{"formula": "Y6Si3Te2S", "sg": "C2/m", "xc": "MACE-MPA-0 (machine-learned potential)", "transverse wave speed cT in a polycrystalline solid [km/s]": 2.891, "Debye temperature from elastic constants [K]": 323.1}